DFT results

According to PET-OMAD-S (machine-learned potential), Ti4Si3Ge [P2/m, #10] (biaxial ε∥ = +1%, (100) plane) has a strain energy of 1.419 meV/atom and a mean in-plane normal stress in the tension-positive convention of 1.538 GPa.